LDA predicts that GaInLu₂N₄ (space group Amm2) has a static dielectric constant of 11.

PBEsol gives CuCNS (space group P63mc) (+1% biaxial strain in the (10-10) plane, other dimensions held) a static dielectric constant of 6.

PBEsol predicts that AgYBaSTeSe (space group Cmc2₁) has a static dielectric constant of 17.

PBEsol predicts that TaAsO₅ (space group P4/nmm) has a static dielectric constant of 18.

PBEsol gives Ca₄AsP₁₁ (space group P1) ((100)-plane biaxial strain: -1%) (remark: doubtful) a static dielectric constant of 21.

PBEsol predicts that HfCs₂Cl₄Br₂ (space group I4/mmm) has a static dielectric constant of 7.

PBEsol gives InS (space group Pnnm) a static dielectric constant of 19.

PBEsol predicts that TiCaF₆ (space group C2/m) has a static dielectric constant of 7.

PBEsol gives AlGaCdSe₃Te (space group P1) a static dielectric constant of 11.

r2SCAN+D3(BJ) gives NaLi2AgHfS4 (space group P-42m) a static dielectric constant of 6.

r²SCAN predicts that PbSnSrRb₂Se₄ (space group Cm) (remark: doubtful) has a static dielectric constant of 13.

r²SCAN predicts that Al₂GeSe (space group I4̄2d) (under biaxial strain of +3% in the (001) plane, other dimensions fixed) has a static dielectric constant of 13.

PBEsol gives ZnCdMg₂O₄ (space group P4̄m2) (under uniaxial strain of +1% in the [001] direction) (remark: doubtful) a static dielectric constant of 8.

PBEsol predicts that Y2Sc2InN5 (space group Immm) (remark: doubtful) has a static dielectric constant of 76.

r²SCAN predicts that MgCa2F6 (space group P-31m) has a static dielectric constant of 7.

PBEsol gives CsRbLa2O4 (space group P-6m2) a static dielectric constant of 19.

r2SCAN+D3(BJ) predicts that KCN (space group Pmmn) ([001], [100] shear strain component = +6.75%) has a static dielectric constant of 4. As measured, unstrained KCN (Fm-3m) has a static permittivity of 6.15 (298 K, at 2 MHz).

PBEsol predicts that Sn₂SeS₃ (space group R3̄m) ((0001)-plane biaxial strain: -1.2%) (remark: doubtful) has a static dielectric constant of 15.

PBEsol predicts that BiLi₂CsBr₆ (space group R3̄) (under biaxial strain of +1% in the (101̄0) plane, other dimensions fixed) has a static dielectric constant of 9.

PBEsol gives BaSr5Se2Te4 (space group C2/m) a static dielectric constant of 12.

r²SCAN gives In₃Na₃Se₂S₄ (space group C2/m) a static dielectric constant of 14.

r2SCAN+D3(BJ) gives AgCdPO₄ (space group I4̄) a static dielectric constant of 8.

r²SCAN predicts that Y₂MgSiO₆ (space group I4/m) has a static dielectric constant of 26.

r²SCAN predicts that KNaMg2Si4O10F2 (space group C2/m) (-3% uniaxial strain along [100]) has a static dielectric constant of 6.

r²SCAN predicts that Zn₂HgBeS₄ (space group I4̄2m) has a static dielectric constant of 11.

PBEsol gives Pt₂CdZnMg₂O₈ (space group Imm2) (under uniaxial strain of +1% in the [010] direction) (remark: doubtful) a static dielectric constant of 10.

PBEsol predicts that Al₄PAs₂Sb (space group R3m) (remark: doubtful) has a static dielectric constant of 12.

r²SCAN gives HfCuLiBr₆ (space group R3) a static dielectric constant of 7.

PBEsol predicts that Li2YBiTe4 (space group P2/m) has a static dielectric constant of 39.

PBEsol predicts that Sr₅Te₃SSe (space group Cm) has a static dielectric constant of 12.

PBEsol predicts that La₂CF₂ (space group P3̄m1) (remark: doubtful) has a static dielectric constant of 96.

r²SCAN predicts that davemaoite (CaSiO₃) (space group Pm3̄m) (under biaxial strain of +4.5% in the (110) plane, other dimensions fixed) (remark: doubtful: two programs disagree under PBEsol) has a static dielectric constant of 55. When unstrained CaSiO3 (wollastonite, P-1) is measured, the static permittivity is 6.2.